Simulation summary

Calculations on Al on Si's site next to C on N's site in Si2N2O (Cmc21) (charge 0, atom: Al with 1 O at 1.69 Å, 2 N at 1.81 to 1.83 Å and 1 C at 1.96 Å, part of the defect) with r²SCAN yield a ground-state partial charge on aluminum from Bader analysis of 2.42 e. With r²SCAN, we obtain for Y on Al's site next to a vacancy of O in alpha-Al2O3 (R-3c) (charge +2, atom: Al with 5 O at 1.76 to 1.93 Å, 2.2 Å from the defect) a ground-state partial charge on aluminum from Bader analysis of 2.46 e and a defect-induced change in the Bader charge on aluminum of -0.05 e. Calculations on Al on As's site in zinc-blende AlAs (F-43m) (charge +4, atom: Al with 3 As at 2.63 Å and 6 Al at 2.85 to 3.24 Å, part of the defect) with r²SCAN yield a ground-state partial charge on aluminum from Bader analysis of 0.90 e and a defect-induced change in the Bader charge on aluminum of -1.09 e. Calculations on an Al atom (bonded to 3 O, and to Cu of the surface) of intact adsorbed Al(OMe)3 on adsorbate-free Cu (111) facet (at a coverage of 1.14/nm²) with r2SCAN on r2SCAN+rVV10 geometries yield a Bader effective charge of aluminum in the ground state of 2.37 e, a Bader charge on core-ionised Al, counting the hole's positive charge of 2.17 e and a ΔN_Bader of the adsorbate (core-hole state minus ground state, overestimates charge transfer) of 1.12. Calculations on Al on Zr's site next to C on O's site in monoclinic ZrO2 (P21/c) (charge +1, on the O site with 3 Zr at 2.05 to 2.16 Å, atom: Al with 4 O at 1.83 to 1.94 Å and 1 C at 1.92 Å, part of the defect) with r²SCAN yield a ground-state partial charge on aluminum from Bader analysis of 2.44 e. With r2SCAN on r2SCAN+rVV10 geometries, we obtain for an Al atom (in C4H10AlO; bonded to O and C, and to 2 Ir of the surface) of the adsorbed product of the step AlMe2(OiPr) → AlMe(OiPr)* + Me* on adsorbate-free Ir (111) facet (at a coverage of 0.98/nm²) (remark: the product may have lower forms) a Bader effective charge of aluminum in the ground state of 2.21 e, a Bader charge on core-ionised Al, counting the hole's positive charge of 1.74 e and a ΔN_Bader of the adsorbate (core-hole state minus ground state, overestimates charge transfer) of 1.31. With r²SCAN, we obtain for the Sc_Al-Si_Al associate in wurtzite aluminium nitride (No. 186) (in the q = -1 charge state) a q_Bader(Al) for one atom 4.8 Å from the defect center of 2.39 e. With r2SCAN on r2SCAN+rVV10 geometries, we obtain for an Al atom (in AlClHO; bonded to O and Cl, and to 2 O of the surface) of the adsorbed product of the step O-AlMeCl* + H2O → O-AlCl(OH)* + CH4 (earlier: AlMe2Cl monomer binds at O-H and loses Me as CH4) on hydroxyl-terminated hexagonal La2O3(0001) with a surface OH density of 10.0 nm⁻² (at a coverage of 0.83/nm²) (remark: one of several forms of this termination; the surface is metastable, as it has a lower form; the product may have lower forms) a Bader effective charge of aluminum in the ground state of 2.45 e. Calculations on an Al atom (in CH3Al; bonded to C, and to 3 O of the surface) of the adsorbed product of the step AlMe2* → AlMe* + Me* (earlier: AlMe3 monomer dissociates at its bond to Me) on clean anatase TiO2(101) surface (at a coverage of 0.86/nm²) with r2SCAN on r2SCAN+rVV10 geometries (remark: the product may have lower forms) yield a Bader effective charge of aluminum in the ground state of 2.40 e, a Bader charge on core-ionised Al, counting the hole's positive charge of 2.71 e and a ΔN_Bader of the adsorbate (core-hole state minus ground state, overestimates charge transfer) of 0.33. Calculations on Al on Ti's site in TiSi (Pnma) with r²SCAN yield an Al Bader charge of 1.91 e, an Al magnetic moment of 0 μB, a relaxation volume of 0.9 Å3, a shortest Al-Si interatomic distance of 2.49 angstrom and a shortest Al-Ti interatomic distance of 3.07 angstrom. With r²SCAN, we obtain for the Sr_La-V_O associate in rhombohedral lanthanum aluminium oxide (No. 167) (charge +1, atom: Al with 5 O at 1.77 to 1.87 Å, 2.1 Å from the defect) a ground-state partial charge on aluminum from Bader analysis of 2.48 e and a defect-induced change in the Bader charge on aluminum of -0.04 e. With r²SCAN, we obtain for an added Al atom (bonded to 1 O at 1.82 Å, 1 C at 2.07 Å and 2 Al at 2.74 to 2.78 Å; in the electrode's outer plane) at Al on Ti's site (in the electrode's outer plane) in a stack of m-HfO2(001) between two Ti3AlC(001) contacts (remark: one small model of the interface; the stack's own moments are left out) a Bader atomic charge Q_B(Al) in the electronic ground state of 1.52 e. With r²SCAN, we obtain for Al migration by the interstitial mechanism in Ni3Si (Pm-3m) a Bader charge on Al at the saddle point of 2.11 e, a magnetic moment of Al at the transition state of 0 μB, a saddle-point relaxation volume of 23.0 Å3, a shortest Al-Ni interatomic distance at the saddle point of 2.10 angstrom and a shortest Al-Si interatomic distance at the saddle point of 2.33 angstrom. Calculations on Al diffusing by the vacancy mechanism in iridium monosilicide (No. 62) (substitutional on the Si site, paired with a Si vacancy, b < a < c setting) with r²SCAN yield an aluminum Bader net charge in the minimum-energy state of 2.21 e, an Al magnetic moment in the lowest-energy configuration of 0 μB, a relaxation volume in the lowest-energy state of -3.1 Å3, a d_min(Al-Ir) in the lowest-energy configuration of 2.48 angstrom and a d_min(Al-Si) in the lowest-energy configuration of 2.73 angstrom.